First-principles data

boron-doped wurtzite AlN (20.8% of cation sites), stress-free, one quasi-random Al38B10N48 cell, uniform polarization reversal through the layered hexagonal structure
functional: r2SCAN+rVV10
remark: this method missed its lab check; real films switch at far lower fields
intrinsic coercive field from the path's steepest slope (forward): 34.0 MV/cm
intrinsic coercive field from the path's steepest slope (backward): 33.3 MV/cm

β-Si3N4(0001) covered with NH2 (6.0 nm⁻²) and NH (6.0 nm⁻²), band of the antisymmetric N-H stretch of weakly hydrogen-bonded NH2 bonded to Si (3 modes per cell) at the reacting site before the step N-H* + Si(nPr)Cl3 → N-Si(nPr)Cl2* + HCl, 1.5 nm² cell
functional: r2SCAN+rVV10
remark: such values missed their lab check in r2SCAN+rVV10; rough for a hydrogen-bonded group
anharmonic wavenumber (Morse estimate): 3441 cm-1

bare, unpassivated (10-10) AlN, Al atom (in CH3AlCl; bonded to C and Cl, and to 2 N and Al of the surface) of reacted AlMe2Cl (split into CH3AlCl (on Al and N) and CH3 (on Al)), coverage 1.08 per nm²
functional: HSE06 ΔSCF on r2SCAN+rVV10 geometries
remark: not checked against measurements; other products may be lower
core-level Al 2p3/2 binding-energy shift (relative to Al bonded to 2 C and Cl in gaseous AlMe2Cl): -1.64 eV

H/Si(100)-(2×1) at one H per dimer atom, reaction Si-H* + Ru(dmbd)(CO)3 → Si-Ru(CO)3(dmbd·H)* (Ru(dmbd)(CO)3 = tricarbonyl(2,3-dimethylbutadiene)ruthenium), 1.18 nm² cell
functional: r2SCAN+rVV10
remark: not checked against measurements
reaction energy (from the separated reactants to the adsorbed products): -0.30 eV

gas-phase ion-pair formation e⁻ + TaCl(OMe) → Ta(OMe)⁺ + Cl⁻ + e⁻
functional: B2GP-PLYP-D3(BJ)//ωB97X-D3(BJ)
remark: not checked against measurements; a ground state's spin is unsure
thermochemical threshold energy at 0 K: 8.41 eV

N_O defect in a-In-Ga-O (In/Ga = 1/1), charge -1, as a nitride ion, with N bonded to Ga at 1.94 Å, Ga at 1.94 Å, In at 2.15 Å, In at 2.46 Å
functional: r2SCAN
remark: a learned potential made the glass
highest harmonic wavenumber of the defect's atoms, with the host held: 642 cm-1
Bader charge of that N: -1.57 e

titanium trialuminide (I4/mmm), dissolved Li, rich limits set by the pure elements or spontaneous vacancies, ignoring other compounds
functional: optB86b-vdW on r2SCAN geometries
remark: the same calculation in r2SCAN missed its lab check; this route is in doubt
equilibrium activation energy of diffusion by Al vacancies, from its most stable site (Ti-rich): 2.66 eV
equilibrium activation energy of diffusion by Al vacancies, from its most stable site (Al-rich): 4.44 eV

hydroxylated hexagonal La2O3(0001), with 10.0 OH per nm², reaction O-H* + AlMe2Cl → O-AlMeCl* + CH4 (first ligand exchange), 1.20 nm² cell
functional: transition-state theory on RPBE//r2SCAN+rVV10
remark: r2SCAN+rVV10 missed its lab check on barriers; a higher saddle may lie on the way; a lower path may exist
log10 of the rate constant of crossing the barrier in s⁻¹ (from the adsorbed state, 100 °C): -1.7
log10 of the rate constant of crossing the barrier in s⁻¹ (from the adsorbed state, 200 °C): 1.2
log10 of the rate constant of crossing the barrier in s⁻¹ (from the adsorbed state, 300 °C): 3.1
log10 of the rate constant of crossing the barrier in s⁻¹ (from the adsorbed state, 400 °C): 4.5

substitutional Mg on an In site near the amorphous Al2O3/amorphous In3GaZn2O8 interface, 2.4 Å into the amorphous In3GaZn2O8 from interface 1
functional: r2SCAN
remark: one site in one model; a metastable level in HSE06; the glass itself may hold the carrier; includes a wider rearrangement of the stack; the same calculation in HSE06 missed its lab check
transition level above valence band of amorphous In3GaZn2O8 (+1/0): 0.44 eV

SnS-type GeSe monolayer, at -4% biaxial strain, in a form with no polar shift, on the polar form's lattice
functional: r2SCAN
remark: not checked against measurements; the gap closes away from the polar form, so it's sensitive to the k-mesh
energy relative to the polar form: 510.74 meV per 4-atom cell

c-[CH(O)CH2CH2CHCHCH]* + O* → c-[CCHCH(O)CH2CH2CH]* + OH* on Ru(0001)
functional: RPBE//rev-vdW-DF2
remark: not checked against measurements
reaction energy (each species adsorbed separately): 0.73 eV

HfO2:(In,Nb) in the polar Pca2₁ phase, on 6.25% and 6.25% of cation sites respectively, stress-free, one quasi-random Hf28In2Nb2O64 cell, single domain, axis 1 the long one and 3 along the polarization as counted from fluorite
functional: r2SCAN+rVV10
clamped-ion piezoelectric constant e33: 0.62 C/m²
internal-strain part of the piezoelectric constant e33: -2.05 C/m²
clamped-ion elastic constant C33: 449 GPa